Calculated properties

| compound | symmetry | case | functional | remark | result |
|---|---|---|---|---|---|
| LuZn2 | Imma | r2SCAN structure, axes a < b < c | HSE06 | - | areal ballistic conductance for transport normal to the (001) plane 0.428 ×10¹⁵ S/m²; areal ballistic conductance for transport normal to the (100) plane 0.574 ×10¹⁵ S/m²; areal ballistic conductance for transport normal to the (010) plane 0.527 ×10¹⁵ S/m²; areal ballistic conductance for transport normal to the (110) plane 0.576 ×10¹⁵ S/m²; areal ballistic conductance for transport normal to the (101) plane 0.556 ×10¹⁵ S/m²; areal ballistic conductance for transport normal to the (011) plane 0.506 ×10¹⁵ S/m² |
| the gas-phase ligand exchange WCl5 + Si2H6 → WHCl4 + SiH3SiH2Cl | - | - | ωB97M-V//ωB97X-D3(BJ) | - | quantum tunnelling correction factor at 100 °C from the Eckart model for the highest transition state 1; quantum tunnelling correction factor at 200 °C from the Eckart model for the highest transition state 1; quantum tunnelling correction factor at 300 °C from the Eckart model for the highest transition state 1; quantum tunnelling correction factor at 400 °C from the Eckart model for the highest transition state 1 |
| surface decomposition of WOI<sub>4</sub>* to WOI<sub>3</sub>* + I* on the Si termination of tetragonal-phase WSi<sub>2</sub>(112) | - | - | rev-vdW-DF2 | the surface itself rearranges | breaking W-I bond distance at the TS 3.32 angstrom; rigid-slab imaginary frequency at the first-order saddle point, given as a positive number 56 1/cm; net Bader charge of the adsorbate at the transition state -1.56 e; ΔE<sub>ZPE</sub>‡ for the forward reaction -0.01 eV |
| reaction (Cp)* → CHCHCHCHCH* on Al-terminated θ-CuAl2(001) | - | - | RPBE//rev-vdW-DF2 | - | activation energy from the adsorbed reactant 1.61 eV |